Computed values

formula; case; theory; remark; energy of the conduction valley at K relative to the valley between Γ and K (undoped host) [eV]; change on doping in the energy of the conduction valley at K relative to the valley between Γ and K [eV]
2H-MoS2 (P63/mmc) substitutionally doped with phosphorus to 3.7×10²⁰ cm⁻³ (1% of the sulfur sites); bulk layered structure, periodically repeated neutral impurities, r2SCAN+rVV10 lattice of the pure host, spin-orbit coupling not included; TASK on r²SCAN+rVV10 geometries; not checked against measurements; -0.072; 0.001